Computed values

K2BaPtO4 in I-4m2, tetragonal, -1% (001) biaxial strain | SevenNet-0 (machine-learned potential) | energy relative to the unstrained structure 1.819 meV atom⁻¹ | ⟨σ∥⟩ (tension positive) -1.578 GPa